DFT results

Formula & Case & Theory & Remark & Center-of-mass distance from the midplane of the sheet [Å] & Lateral distance of the center of mass from the defect center [Å] & Bader charge of the molecule's atoms together [e] & min. r(S_mol···Mo_sheet) [Å] & min. r(H_mol···Mo_sheet) [Å] & Longest S-H distance between the molecule's formerly bonded atoms [Å] \\
\hline
H₂S (one molecule) on free-standing 1H-MoS₂ monolayer with a V_MoS6 defect & split apart and chemisorbed & r²SCAN+rVV10 & one such state, which may not be the lowest & 1.41 & 1.39 & -0.83 & 2.43 & 1.85 & 2.923 \\